## CdIrKH$_{6}$ [F$\bar{4}$3m]
vdW-DF3-opt2 results
formation energy from the elements: -0.1 eV per atom

## PtNaGe$_{3}$ [I4mm]
r²SCAN results
formation energy from the elements: -0.3 eV per atom

## WKRbO$_{4}$ [C2/m]
r²SCAN results
formation energy from the elements: -2.4 eV per atom

## AuPdCa [Pnma]
r²SCAN results
formation energy from the elements: -0.7 eV per atom

## AuBr2Cl [C2/m]
r2SCAN+rVV10 results
formation energy from the elements: -0.2 eV per atom

## SrCu2GeS4 [P3221]
HSE results
formation energy from the elements: -0.9 eV per atom

## PbSc$_{3}$C [Pm$\bar{3}$m]
r²SCAN results
formation energy from the elements: -0.8 eV per atom

## GaMgLi [Cmcm]
r²SCAN results
formation energy from the elements: -0.2 eV per atom

## TlMg [R$\bar{3}$m]
r²SCAN results
formation energy from the elements: 0.0 eV per atom
observed: TlMg (Pm-3m): formation enthalpy = -12 kcal/mol, or -0.26 eV/atom (298 K)

## MoB4 [P63/mmc]
r²SCAN results
formation energy from the elements: -0.3 eV per atom

## LiNbO3-type FeGaO3 [R3c]
r²SCAN results
formation energy from the elements: -1.8 eV per atom

## Pb$_{2}$CdPd$_{3}$ [P6/mmm]
r²SCAN results
formation energy from the elements: -0.3 eV per atom